Within r²SCAN, an In atom (neighbours O at 2.06, 2.07, 2.17, 2.21 and 2.49 Å; nearest metal Zn at 3.09 Å; 2.6 Å from the defect) at an O vacancy (charge +1; the missing O was bonded to 2 In, 1 Ga and 1 Zn; nearest metals Ga at 1.5 Å, Zn at 2.0 Å, In at 2.1 Å, In at 2.6 Å and Zn at 3.3 Å) in InGaZnO$_4$ (amorphous, quench rate = 3 K/ps) (remark: not checked against measurements; a learned potential made the glass; this method's Ga and In couplings were 30 to 70% too small in two measured radicals; the isotropic part lacks core polarization; this form is never the stable one in HSE06) is found to have a ¹¹⁵In hyperfine tensor average (A$_{xx}$ + A$_{yy}$ + A$_{zz}$)/3 of 78.6 MHz, a smallest-magnitude principal value of the ¹¹⁵In hyperfine tensor of 75.1 MHz, an intermediate-magnitude principal value of the ¹¹⁵In hyperfine tensor of 76.1 MHz and a ¹¹⁵In hyperfine interaction along the principal axis of strongest coupling of 84.5 MHz.
Within r²SCAN, an In atom (neighbours O at 2.12, 2.12, 2.13, 2.17, 2.39 and 2.47 Å; nearest metal Ga at 3.19 Å; 4.44 Å from the defect) at an O vacancy (charge +1; the missing O was bonded to 3 Ga; nearest metals Ga at 1.6 Å, Ga at 1.9 Å, Ga at 2.2 Å, In at 3.2 Å and Ga at 3.7 Å) in indium gallium oxide (amorphous, 1 In per 2 Ga) (remark: not checked against measurements; a learned potential made the glass; this method's Ga and In couplings were 30 to 70% too small in two measured radicals; the isotropic part lacks core polarization; this form is never the stable one in HSE06) is found to have a ¹¹⁵In hyperfine tensor average (A$_{xx}$ + A$_{yy}$ + A$_{zz}$)/3 of 168 MHz, a smallest-magnitude principal value of the ¹¹⁵In hyperfine tensor of 164 MHz, an intermediate-magnitude principal value of the ¹¹⁵In hyperfine tensor of 165 MHz and a ¹¹⁵In hyperfine interaction along the principal axis of strongest coupling of 176 MHz.
An In atom (neighbours O at 2.08, 2.09, 2.15 and 2.17 Å; nearest metal Zn at 3.35 Å; 2.25 Å from the defect) at an O vacancy (charge +1; the missing O was bonded to 2 In and 2 Zn; nearest metals Zn at 1.7 Å, In at 2.3 Å, In at 2.8 Å, Zn at 3.1 Å and Ga at 3.1 Å) in amorphous indium gallium zinc oxide with an atomic ratio of In:Ga:Zn = 1:1:2 was studied in HSE06 on r²SCAN geometries (remark: not checked against measurements; a learned potential made the glass; it may ionize in a larger cell; this method's Ga and In couplings were 30 to 70% too small in two measured radicals; the isotropic part lacks core polarization; this form is never the stable one in HSE06), where its ¹¹⁵In hyperfine tensor average (A$_{xx}$ + A$_{yy}$ + A$_{zz}$)/3 equals 107 MHz, its smallest-magnitude principal value of the ¹¹⁵In hyperfine tensor equals 105 MHz, its intermediate-magnitude principal value of the ¹¹⁵In hyperfine tensor equals 106 MHz and its ¹¹⁵In hyperfine interaction along the principal axis of strongest coupling equals 111 MHz.
Within LAK on r²SCAN geometries, an In atom (neighbours O at 2.04, 2.08, 2.09, 2.22 and 2.29 Å; nearest metal Ga at 3.24 Å; 5.14 Å from the defect) at an O vacancy (charge +1; the missing O was bonded to 3 Ga; nearest metals Ga at 2.0 Å, Ga at 2.0 Å, Ga at 2.4 Å, In at 3.4 Å and Ga at 3.7 Å) in amorphous In-Ga oxide (In:Ga = 1:1) (remark: not checked against measurements; a learned potential made the glass; it may ionize in a larger cell; the isotropic part lacks core polarization; this form is never the stable one in HSE06) is found to have a ¹¹⁵In hyperfine tensor average (A$_{xx}$ + A$_{yy}$ + A$_{zz}$)/3 of 278 MHz, a smallest-magnitude principal value of the ¹¹⁵In hyperfine tensor of 273 MHz, an intermediate-magnitude principal value of the ¹¹⁵In hyperfine tensor of 273 MHz and a ¹¹⁵In hyperfine interaction along the principal axis of strongest coupling of 286 MHz.
An In atom (neighbours O at 2.11, 2.15, 2.18, 2.20 and 2.21 Å; nearest metal In at 3.13 Å; 2.14 Å from the defect) at an O vacancy (charge +1; the missing O was bonded to 3 In and 1 Ga; nearest metals In at 1.9 Å, In at 2.1 Å, Ga at 2.2 Å, In at 2.7 Å and Ga at 3.3 Å) in indium gallium oxide (amorphous, 2 In per 1 Ga) was studied in HSE06 on r²SCAN geometries (remark: not checked against measurements; a learned potential made the glass; this method's Ga and In couplings were 30 to 70% too small in two measured radicals; the isotropic part lacks core polarization; this form is never the stable one in HSE06), where its ¹¹⁵In hyperfine tensor average (A$_{xx}$ + A$_{yy}$ + A$_{zz}$)/3 equals 864 MHz, its smallest-magnitude principal value of the ¹¹⁵In hyperfine tensor equals 819 MHz, its intermediate-magnitude principal value of the ¹¹⁵In hyperfine tensor equals 821 MHz and its ¹¹⁵In hyperfine interaction along the principal axis of strongest coupling equals 951 MHz.
Within LAK on r²SCAN geometries, an In atom (neighbours O at 2.03, 2.11, 2.21 and 2.62 Å; nearest metal Ga at 3.37 Å; 1.85 Å from the defect) with the most spin in its sphere at an O vacancy (charge +1; the missing O was bonded to 2 In and 1 Ga; nearest metals In at 1.8 Å, In at 2.1 Å, Ga at 2.3 Å, In at 3.0 Å and Ga at 3.4 Å) in amorphous indium gallium zinc oxide with an atomic ratio of In:Ga:Zn = 3:2:1 (remark: not checked against measurements; a learned potential made the glass; it may ionize in a larger cell; the isotropic part lacks core polarization; this form is never the stable one in HSE06) is found to have a ¹¹⁵In hyperfine tensor average (A$_{xx}$ + A$_{yy}$ + A$_{zz}$)/3 of 4605 MHz, a smallest-magnitude principal value of the ¹¹⁵In hyperfine tensor of 4509 MHz, an intermediate-magnitude principal value of the ¹¹⁵In hyperfine tensor of 4514 MHz and a ¹¹⁵In hyperfine interaction along the principal axis of strongest coupling of 4791 MHz.
Within r²SCAN, an In atom (neighbours O at 2.04, 2.05, 2.16, 2.33, 2.40 and 2.56 Å; nearest metal Ga at 2.96 Å; 2.49 Å from the defect) at interstitial H (charge 0; as H on metal; nearest metals Zn at 1.7 Å, In at 2.3 Å, In at 2.5 Å, In at 3.1 Å and Zn at 3.2 Å) in amorphous indium gallium zinc oxide with an atomic ratio of In:Ga:Zn = 5:1:6 (remark: a learned potential made the glass; the structure isn't a minimum in HSE06; this method's Ga and In couplings were 30 to 70% too small in two measured radicals; the isotropic part lacks core polarization; this form is never the stable one in HSE06) is found to have a ¹¹⁵In hyperfine tensor average (A$_{xx}$ + A$_{yy}$ + A$_{zz}$)/3 of -70.0 MHz, a smallest-magnitude principal value of the ¹¹⁵In hyperfine tensor of -68.7 MHz, an intermediate-magnitude principal value of the ¹¹⁵In hyperfine tensor of -69.8 MHz and a ¹¹⁵In hyperfine interaction along the principal axis of strongest coupling of -71.4 MHz.
Within HSE06 on r²SCAN geometries, an In atom (neighbours O at 2.15, 2.17, 2.17, 2.21, 2.24 and 2.31 Å; nearest metal Zn at 3.14 Å; 4.86 Å from the defect) at an O vacancy (charge +1; the missing O was bonded to 2 In and 1 Ga; nearest metals Ga at 1.7 Å, In at 2.2 Å, In at 2.4 Å, Ga at 3.2 Å and Zn at 3.4 Å) in amorphous indium gallium zinc oxide with an atomic ratio of In:Ga:Zn = 3:1:2 (remark: not checked against measurements; a learned potential made the glass; it may ionize in a larger cell; this method's Ga and In couplings were 30 to 70% too small in two measured radicals; the isotropic part lacks core polarization; this form is never the stable one in HSE06) is found to have a ¹¹⁵In hyperfine tensor average (A$_{xx}$ + A$_{yy}$ + A$_{zz}$)/3 of 57.1 MHz, a smallest-magnitude principal value of the ¹¹⁵In hyperfine tensor of 55.4 MHz, an intermediate-magnitude principal value of the ¹¹⁵In hyperfine tensor of 55.7 MHz and a ¹¹⁵In hyperfine interaction along the principal axis of strongest coupling of 60.3 MHz.
Within r²SCAN, an In atom (neighbours O at 2.08, 2.12, 2.12, 2.18 and 2.26 Å; nearest metal In at 3.17 Å; 6.64 Å from the defect) at an O vacancy holding one H (charge 0; as H on metal; the missing O was bonded to 3 In and 1 Ga; nearest metals In at 1.8 Å, In at 2.4 Å, Ga at 2.5 Å, In at 3.5 Å and In at 3.6 Å) in amorphous indium gallium zinc oxide with an atomic ratio of In:Ga:Zn = 2:1:1 (remark: not checked against measurements; a learned potential made the glass; this method's Ga and In couplings were 30 to 70% too small in two measured radicals; the isotropic part lacks core polarization; this form is never the stable one in HSE06) is found to have a ¹¹⁵In hyperfine tensor average (A$_{xx}$ + A$_{yy}$ + A$_{zz}$)/3 of 126 MHz, a smallest-magnitude principal value of the ¹¹⁵In hyperfine tensor of 123 MHz, an intermediate-magnitude principal value of the ¹¹⁵In hyperfine tensor of 123 MHz and a ¹¹⁵In hyperfine interaction along the principal axis of strongest coupling of 131 MHz.
An In atom (neighbours O at 2.16, 2.16, 2.16 and 2.19 Å; H at 1.96 and 2.18 Å; nearest metal Zn at 3.04 Å; 1.96 Å from the defect) at an O vacancy holding two H (charge +1; as two H on metals; the missing O was bonded to 3 In and 1 Zn; nearest metals In at 2.0 Å, Zn at 2.1 Å, In at 2.3 Å, In at 2.5 Å and Zn at 3.6 Å) in amorphous indium gallium zinc oxide with an atomic ratio of In:Ga:Zn = 2:1:2 was studied in LAK on r²SCAN geometries (remark: a learned potential made the glass; the structure isn't a minimum in HSE06; the isotropic part lacks core polarization; this form is never the stable one in HSE06), where its ¹¹⁵In hyperfine tensor average (A$_{xx}$ + A$_{yy}$ + A$_{zz}$)/3 equals -198 MHz, its smallest-magnitude principal value of the ¹¹⁵In hyperfine tensor equals -184 MHz, its intermediate-magnitude principal value of the ¹¹⁵In hyperfine tensor equals -205 MHz and its ¹¹⁵In hyperfine interaction along the principal axis of strongest coupling equals -206 MHz.
An In atom (neighbours O at 2.03, 2.04, 2.09 and 2.15 Å; nearest metal In at 3.22 Å; 2.35 Å from the defect) at an O vacancy (charge +1; the missing O was bonded to 2 In and 2 Zn; nearest metals Zn at 1.7 Å, In at 2.1 Å, Zn at 2.3 Å, In at 2.4 Å and In at 3.8 Å) in amorphous In-Ga-Zn oxide (In:Ga:Zn = 3:1:1) was studied in r²SCAN (remark: not checked against measurements; a learned potential made the glass; it may ionize in a larger cell; this method's Ga and In couplings were 30 to 70% too small in two measured radicals; the isotropic part lacks core polarization; this form is never the stable one in HSE06), where its ¹¹⁵In hyperfine tensor average (A$_{xx}$ + A$_{yy}$ + A$_{zz}$)/3 equals 112 MHz, its smallest-magnitude principal value of the ¹¹⁵In hyperfine tensor equals 109 MHz, its intermediate-magnitude principal value of the ¹¹⁵In hyperfine tensor equals 111 MHz and its ¹¹⁵In hyperfine interaction along the principal axis of strongest coupling equals 114 MHz.
An In atom (neighbours O at 2.06, 2.08, 2.14, 2.19 and 2.20 Å; nearest metal In at 3.19 Å; 2.48 Å from the defect) at interstitial H (charge 0; as H on metal; nearest metals Zn at 1.7 Å, In at 2.1 Å, In at 2.5 Å, Zn at 2.9 Å and Zn at 3.0 Å) in indium zinc oxide (amorphous, 1 In per 2 Zn) was studied in LAK on r²SCAN geometries (remark: a learned potential made the glass; the structure isn't a minimum in HSE06; the isotropic part lacks core polarization; this form is never the stable one in HSE06), where its ¹¹⁵In hyperfine tensor average (A$_{xx}$ + A$_{yy}$ + A$_{zz}$)/3 equals -62.0 MHz, its smallest-magnitude principal value of the ¹¹⁵In hyperfine tensor equals -59.6 MHz, its intermediate-magnitude principal value of the ¹¹⁵In hyperfine tensor equals -62.2 MHz and its ¹¹⁵In hyperfine interaction along the principal axis of strongest coupling equals -64.2 MHz.
An In atom (neighbours O at 2.06, 2.20, 2.20, 2.22 and 2.24 Å; nearest metal Zn at 3.39 Å; 5.4 Å from the defect) at an O vacancy (charge +1; the missing O was bonded to 1 In and 3 Zn; nearest metals In at 1.9 Å, Zn at 2.2 Å, Zn at 2.5 Å, Zn at 2.5 Å and In at 3.3 Å) in indium zinc oxide (amorphous, 1 In per 3 Zn) was studied in LAK on r²SCAN geometries (remark: not checked against measurements; a learned potential made the glass; it may ionize in a larger cell; the isotropic part lacks core polarization; this form is never the stable one in HSE06), where its ¹¹⁵In hyperfine tensor average (A$_{xx}$ + A$_{yy}$ + A$_{zz}$)/3 equals 91.0 MHz, its smallest-magnitude principal value of the ¹¹⁵In hyperfine tensor equals 90.0 MHz, its intermediate-magnitude principal value of the ¹¹⁵In hyperfine tensor equals 91.0 MHz and its ¹¹⁵In hyperfine interaction along the principal axis of strongest coupling equals 91.0 MHz.